First-principles data

crystal, symmetry, case, theory, remark, result, experimental value
V6IrGa, Pm-3, "neutral V-on-Ir antisite, 32-atom cell", DFT-PBEsol, -, electronic DOS in a window of about ±0.4 eV centered on the Fermi energy 0.942 states/eV per atom, -
Pt3Al, Pm-3m, "Na substituting for Al, 1 in 8", AM05, doubtful: it includes the strain energy of another functional's geometry, energy of substitution 2.88 eV, -
monoclinic Ba2LaSbO6, No. 12, "N dopant on an O site (4-fold site), 1 in 24", DFT (r2SCAN), -, M_tot per cell 1 μB; maximum local spin moment 0.702 μB, -
triclinic In4Ga2ScAlO12, No. 1, -, hybrid DFT (HSE06), -, computed band gap E_g 3.25 eV, -
BaPdO3, P63mc, "(11-20) surface, 11.3 Å film", hybrid DFT (HSE06), -, computed band gap E_g 2.92 eV, -
tetragonal molybdenum monoboride, -, "(100) facet, 7.8 Å film", hybrid DFT (HSE06), -, computed band gap E_g 0.00 eV, "bulk MoB (α, I41/amd): band gap 0 eV (metallic, no gap)"
Cd6NiPtAu4, I4/mmm, -, SCAN, -, electronic DOS in a window of about ±0.4 eV centered on the Fermi energy 0.337 states/eV per atom, -
Au2Sn3, R-3c, "Ag substituting for Au, 1 in 12", DFT-PBEsol, -, energy of substitution 0.56 eV, -
trigonal Y3PdAg2, No. 164, "Pt dopant on a Pd site, 1 in 6", DFT (r2SCAN), -, "cell parameter a 5.056 Å; lattice parameter c 6.214 Å; ⟨d_NN⟩ (dopant site, 8-fold coordination) 3.054 Å; relative change in mean atomic volume -0.157 %", -
monoclinic LaYNi2Ge4, No. 5, "Sb dopant on a Ge site (site 1 of 4), 1 in 16", DFT-PBEsol, -, energy of substitution 0.49 eV, -
monoclinic ordered RuGe0.5Si0.5, No. 4, "(001) facet, 4.8 Å film", DFT (r2SCAN), -, workfunction 4.72 eV, -
TaCo2Ni, -, "(0001)-cut slab, about 12 Å thick (on the ordered crystal's own axes)", hybrid DFT (HSE06), -, net magnetization 0.42 Bohr magnetons per atom, -